According to HSE06 (partly with r²SCAN force constants) + T-matrix and Boltzmann transport, an iron-for-silicon substitution in 4H-SiC (4H structure, defect on Si_h with net charge -1 and 5 unpaired electrons, carrier scattering not included, 1e20 defects per cm³, mean over crystal directions) (remark: the same calculation in r2SCAN missed its lab check on dopants that give free carriers; the defect's scattering is probably a little low; leaves out scattering by the defect's spin or reorientation) has a κ_lat(200 K) of 432 W/(m·K), a κ_lat(400 K) of 172 W/(m·K) and a κ_lat(600 K) of 114 W/(m·K).